Compound  Symmetry  Functional  Result
Ba2Pd2Bi3  Cmcm  r2SCAN+rVV10  ρλ along the worst axis 76.5 ×10⁻¹⁶ Ω m²
orthorhombic AgCu2Mg  Pmmn  r²SCAN  atomic volume 14.5 Å³/atom
hexagonal Zn3PdIr2Zr3  P-62m  r²SCAN  modulus of the palladium nuclear quadrupole coupling e²Qq/h 42.7 MHz; highest NQR transition frequency for Pd 12.8 MHz; EFG V_zz (Zn) 2.08 ×10²¹ V/m²; EFG asymmetry (Zn) 0.60; modulus of the zinc nuclear quadrupole coupling e²Qq/h 6.13 MHz; highest NQR transition frequency for Zn 1.73 MHz
HfZrO4  Cmmm  r²SCAN  modulus of elasticity in shear 104 GPa; Young's modulus 268 GPa; Poisson's ratio (μ) 0.30; calculated density 7.26 g/cm³; bulk modulus 216 GPa; universal anisotropy 1.7
C20H12Cd3N14S6  P-1  r2SCAN+rVV10  Cd 4d orbital occupancy per atom 10; centre of gravity of the occupied Cd 4d states with respect to the top of the valence band -6.98 eV; C 2p orbital occupancy per atom 2.4; centre of gravity of the occupied C 2p states with respect to the top of the valence band -4.88 eV; N 2p orbital occupancy per atom 3.4; centre of gravity of the occupied N 2p states with respect to the top of the valence band -4.03 eV
P4O8  C2/c  r2SCAN+SOC  spin splitting of the valence band 0.00 meV; linear-in-k valence-band spin-splitting parameter 0.00 eV Å; spin splitting of the conduction band 0.00 meV; conduction-band spin-splitting coefficient α 0.00 eV Å
rhombohedral Rh3Ba8Se  R-3m  r2SCAN+rVV10  interstitial electron count per f.u. 0.31
cubic Zn3V3N  Fd-3m  r²SCAN  reflectance at 450 nm 50 %; reflectance at 550 nm 49 %; reflectance at 633 nm 50 %; reflectance at 650 nm 52 %
Sc3Rh4In  R-3m  r²SCAN  B_0 157 GPa
monoclinic HgCuLi2F6  P21/c  r²SCAN  atomic volume 11.5 Å³/atom
orthorhombic Ga6Fe6Ti  Immm  r²SCAN  ρλ along the worst axis 26.3 ×10⁻¹⁶ Ω m²; degree of transport spin polarisation 51 %
triclinic V2Zn2O7  P-1  GW (G0W0 from r2SCAN)  calculated bandgap energy 3.99 eV
triclinic C15H13ClN2O2  P-1  r2SCAN+SOC  spin splitting of the valence band 0.00 meV; linear-in-k valence-band spin-splitting parameter 0.00 eV Å; spin splitting of the conduction band 0.00 meV; conduction-band spin-splitting coefficient α 0.00 eV Å
Rb6I3Br2Cl  C2/m  r2SCAN+rVV10  enthalpy of formation -1.89 eV atom⁻¹
PaF4  P-421c  r²SCAN  electron density-of-states effective mass 14 m_e; N_C (300 K) 1.3e+21 cm⁻³; energy of the next same-spin conduction band above the lowest conduction band 0.00 eV; energy distance to the bottom of the conduction band of opposite spin 0.66 eV; hole effective mass m_p* 4.9 m_e; hole density-of-states effective mass 2.8 m_e
hexagonal Rh6LaP4  P-6m2  r²SCAN  ρλ along the worst axis 25.4 ×10⁻¹⁶ Ω m²
monoclinic WCaSrBaO6  Cm  HSE  calculated E_g (direct) 4.50 eV; calculated E_g^SOC 4.48 eV; calculated SOC-corrected minimum direct gap 4.48 eV
trigonal Ta2NiBa3O9  P-3m1  GW (G0W0 from r2SCAN)  calculated E_g (direct) 4.64 eV; QP weight at the VBM 0.70; quasiparticle renormalization factor Z at the CBM 0.80
tetragonal Al4GaAu3Y2  P-4m2  r²SCAN  Y 4d orbital occupancy per atom 2.1; centre of gravity of the occupied Y 4d states with respect to the Fermi energy -2.27 eV; Au 5d orbital occupancy per atom 9.5; centre of gravity of the occupied Au 5d states with respect to the Fermi energy -5.77 eV; Ga 4s orbital occupancy per atom 1.0; centre of gravity of the occupied Ga 4s states with respect to the Fermi energy -7.08 eV
monoclinic TiMnLa2S6  P21/c  r²SCAN  Bader partial charge averaged over La sites 1.96 e; Bader partial charge averaged over Mn sites 1.29 e; Bader partial charge averaged over Ti sites 1.88 e; Bader partial charge averaged over S sites -1.18 e
orthorhombic La7SbP5  Cmcm  r2SCAN+rVV10  mean La Bader volume 24.7 Å³; mean Sb Bader volume 47.1 Å³; mean P Bader volume 32.7 Å³
SrInGa3  Cmcm  r²SCAN  width of the hyperbolic frequency range 0.00 eV; average imaginary part of the interband relative permittivity (800–2500 nm) 29
DyAl  Pm-3m  r²SCAN  Bader partial charge averaged over Dy sites 1.17 e; Bader partial charge averaged over Al sites -1.17 e
monoclinic MnCu2Cl6  P21/c  r2SCAN+U  Cu–Cl nearest-neighbor distance 2.29 Å; Mn–Cl nearest-neighbor distance 2.45 Å
orthorhombic NiMg30BiO32  Pmmm  r2SCAN+U  saturation magnetization 0.019 T
WPt6Cu  P4/mmm  r²SCAN  Bader partial charge averaged over W sites 1.47 e; Bader partial charge averaged over Pt sites -0.32 e; Bader partial charge averaged over Cu sites 0.43 e
tetragonal Sn3AgPt4Sr2  P-4m2  r²SCAN  Sn 5p orbital occupancy per atom 2.9; centre of gravity of the occupied Sn 5p states with respect to the Fermi energy -3.35 eV
rhombohedral Cu3CeCs2F12  R-3m  HSE  calculated E_g (direct) 3.25 eV
AgZn5  Amm2  r²SCAN  enthalpy of formation -0.02 eV atom⁻¹
tetragonal AgPdLaGe2  I-4m2  r²SCAN  Ag 4d orbital occupancy per atom 9.7; centre of gravity of the occupied Ag 4d states with respect to the Fermi energy -5.37 eV; Ge 4s orbital occupancy per atom 1.4; centre of gravity of the occupied Ge 4s states with respect to the Fermi energy -8.88 eV; Ge 4p orbital occupancy per atom 3.0; centre of gravity of the occupied Ge 4p states with respect to the Fermi energy -3.00 eV
WNi2Rh2  C2/m  r²SCAN  optical absorption per unit volume of a small spherical particle in water between 400 and 700 nm 8.0 μm²/μm³; optical absorption per unit volume of a small spherical particle in water between 700 and 1350 nm 3.3 μm²/μm³
rhombohedral Al3AgCs2F12  R-3m  r²SCAN  mean Cs Bader volume 35.0 Å³; mean Ag Bader volume 19.3 Å³; mean Al Bader volume 3.0 Å³; mean F Bader volume 13.9 Å³